DFT results

Calculations on rock-salt thallium monochloride (Fm-3m, #225) with r2SCAN + SOC yield a SOC-corrected r2SCAN band gap of 2.36 eV. Measurements on TlCl (cubic, Pm-3m) find a band gap of 3.2 eV.
With r2SCAN + SOC, we obtain for C6HCl6N (Pbcm) a SOC-corrected r2SCAN band gap of 3.50 eV.